GGA-PBEsol run on AlBNSb (#160) finished: formation energy = -0.23 eV per atom
HSE06@PBE run on zinc blende CdS finished: computed smallest direct gap = 2.024 eV [observed: band gap = 2.42 eV (sphalerite, 298 K)]
rigid-ion Morse (force field) run on SnGeSi2O8 (Pm), -2% biaxial strain in the (001) plane finished: volume = 9.2 Å³ per atom
GGA-PBEsol run on BaSrHf2O6 (#123), -3% biaxial strain in the (110) plane finished: computed band gap = 3.37 eV
GGA-PBE run on α-Li3N, +1% biaxial strain in the (0001) plane finished: lattice constant a = 3.671 Å, lattice constant c = 3.861 Å, density = 1.284 g/cm³, mean distance to the nearest neighbour = 2.025 Å, shortest distance from Li to its first shell of neighbours = 1.930 Å, longest distance from Li to its first shell of neighbours = 2.119 Å [observed: unstrained Li3N (P6/mmm): density = 1.27 g/cm³; unstrained Li3N (hexagonal, P6/mmm): a = 3.658 Å]
PET-MAD-S 1.6 (machine-learned potential) run on ordered Sn0.25Si0.25Ge0.5 (#115), -3% uniaxial strain along [100] finished: volume = 24.5 Å³ per atom
MEAM (force field) run on MnFe5Ni6 (#123), -1% biaxial strain in the (001) plane finished: energy relative to the unstrained cell = 2.389 meV/atom, mean in-plane stress, positive in tension = -3.421 GPa
GGA-PBE run on HfSiC2 (#156), -1.5% biaxial strain in the (11-20) plane, other dimensions held finished: mean electron effective mass = 0.54 electron masses
PBEsol0 run on NaInW2O8 (#13), P2/c order with 100% unlike pairs (remark: doubtful: it includes the strain energy of another functional's geometry) finished: energy relative to the P2/c order with 0% unlike pairs = 7.524 meV/atom
PET-OMAD-S+D3(BJ) (machine-learned potential) run on InBNP (#156) finished: volume = 14.8 Å³ per atom
GGA-PBEsol run on In3GaAs3Sb (#38) finished: formation energy = -0.13 eV per atom
PET-MAD-S 1.6 (machine-learned potential) run on Co2InSb (#4), +0.75% uniaxial strain along [001] finished: energy relative to the unstrained cell = 0.271 meV/atom, uniaxial stress, positive in tension = 0.756 GPa